Compound; Symmetry; Theory; Formation energy [eV per atom]
HfCoRhPt; Pmmm; r2SCAN; -0.77
Ba3U2P2O5; I4/mmm; r2SCAN; -2.74